DFT results

DFT (r2SCAN) predicts that Mo3Co3Al2 in No. 155 has a density of states within about 0.2 eV of the Fermi level of 0.850 states/eV per atom.
DFT (r2SCAN) predicts that Ta3Ni in No. 223 has a density of 15.32 g/cm³, a mean distance to the nearest neighbour of 2.610 Å, a lattice constant a of 5.070 Å and a mean distance from the Ni site to its 12 nearest neighbours of 2.834 Å.